compound	space group	case	method	theoretical energy band gap [eV]
Al₃Au₅	#65	on the lattice of Pt5Al3	HSE12s+SOC	0.00